Calculated properties

Task: estimate the r2SCAN on HSE06 geometries result for Si on Zr's site next to Ta on Zr's site in monoclinic ZrO2 (space group P21/c) (charge 0, spin 1/2, about C1 symmetry, nucleus: Zr with 7 O at 2.04 to 2.28 Å, 3.47 Å from the atom with the most spin) (remark: not checked against measurements; this charge is never the stable one).
Answer: quadrupole interaction constant eQV_zz/h for zirconium-91 -18.4 MHz

Q: What does r2SCAN on HSE06 geometries give for Sr on Hf's site next to Ta on Hf's site in HfZrO4 (space group Pc) (polar orthorhombic phase, Hf and Zr in alternate (001) planes, charge 0, spin 1/2, about C1 symmetry, nucleus: Zr with 7 O at 2.03 to 2.29 Å, 4.01 Å from the atom with the most spin) (remark: this charge is never the stable one)?
A: The quadrupole interaction constant eQV_zz/h for zirconium-91 is 22.6 MHz and the net spin within the atom's Voronoi cell is 0.008 electrons.